Calculated properties

| Crystal | Space group | Case | Functional | Remark | Result |
|---|---|---|---|---|---|
| rock-salt RbH | Fm-3m | +1.5% biaxial strain in the (001) plane, other dimensions held | GGA-PBEsol | - | directional harmonic mean hole mass ⟨1/mh*⟩⁻¹ 0.855 m_0; total energy per atom referenced to zero strain 0.650 meV atom⁻¹; half-trace of the in-plane stress tensor (compression negative) 0.465 GPa |
| orthorhombic Al4SbAs3 | Amm2 | - | LDA | - | directional harmonic mean hole mass ⟨1/mh*⟩⁻¹ 0.223 m_0 |
| trigonal Ga5InN6 | P3m1 | biaxially strained by +0.5% in the (0001) plane | GGA-PBE | - | directional harmonic mean hole mass ⟨1/mh*⟩⁻¹ 0.484 m_0; total energy per atom referenced to zero strain 0.648 meV atom⁻¹; half-trace of the in-plane stress tensor (compression negative) 1.686 GPa |
| rhombohedral ZnSiN2 | R-3m | shear strain of +5.4% between the [0001] and [11-20] directions | GGA-PBE | - | directional harmonic mean hole mass ⟨1/mh*⟩⁻¹ 0.663 m_0 |
| Ti3GeO8 | Cm | - | GFN1-xTB (tight binding) | doubtful: it relaxed to a cell whose proportions differ from the given one's by over 8% | directional harmonic mean hole mass ⟨1/mh*⟩⁻¹ 1.157 m_0 |
| tetragonal BaPbSn2O6 | P4/mmm | - | GGA-PBEsol | doubtful | directional harmonic mean hole mass ⟨1/mh*⟩⁻¹ 1.408 m_0 |
| trigonal Al4Se3S | P3m1 | - | r²SCAN+D3(BJ) | - | directional harmonic mean hole mass ⟨1/mh*⟩⁻¹ 0.548 m_0 |
| rhombohedral In3AlO6 | R3 | - | GGA-PBE | doubtful | directional harmonic mean hole mass ⟨1/mh*⟩⁻¹ 1.711 m_0 |
| orthorhombic Cd2MgZnS4 | P222_1 | - | GGA-PBEsol | - | directional harmonic mean hole mass ⟨1/mh*⟩⁻¹ 0.411 m_0 |
| CdZn2S2Se | P3m1 | -1.2% biaxial strain in the (0001) plane | mBJ | - | directional harmonic mean hole mass ⟨1/mh*⟩⁻¹ 0.556 m_0 |
| CdZn3O4 | Cm | - | GGA-PBE | - | directional harmonic mean hole mass ⟨1/mh*⟩⁻¹ 0.233 m_0 |
| monoclinic NaP2SbSe6 | C2 | - | r²SCAN+rVV10 | - | directional harmonic mean hole mass ⟨1/mh*⟩⁻¹ 1.033 m_0 |